DFT results

We ran r2SCAN+U on CaMg₁₄CoO₁₆ [P4/mmm, tetragonal] and found that its V/N is 9.6 Å³/atom.
When ordered MgGa₀.₈Al₀.₂ [P4/mmm, tetragonal] is calculated with r2SCAN, the V/N is 18.5 Å³/atom.
We ran r2SCAN on NpPN [Cmcm, orthorhombic] and found that its V/N is 16.0 Å³/atom.
When Sc₂PdSi [P2₁/m, monoclinic] is calculated with r2SCAN, the V/N is 18.8 Å³/atom.
We ran r2SCAN on Y₂Pt₅Si₂ [P4/mmm, tetragonal] and found that its V/N is 17.1 Å³/atom.
When K₃Sr₂SbO₆ [C2/m, monoclinic] is calculated with r2SCAN, the V/N is 16.6 Å³/atom.
When dizirconium carbide [R-3m, rhombohedral] is calculated with r2SCAN, the V/N is 17.3 Å³/atom.
When Y3Zn2Ga [P4/mmm] is calculated with r2SCAN, the V/N is 22.7 Å³/atom.
We ran r2SCAN on Cu15Ge4 [I-43d] and found that its V/N is 12.3 Å³/atom.
When TiTa₂Nb [Fm-3m, cubic] is calculated with r2SCAN, the V/N is 17.9 Å³/atom.
We ran r2SCAN on Ba2Sr3Ca9 [Immm] and found that its V/N is 50.7 Å³/atom.
We ran r2SCAN on Li₆NBr₂Cl [I4/m, tetragonal] and found that its V/N is 16.6 Å³/atom.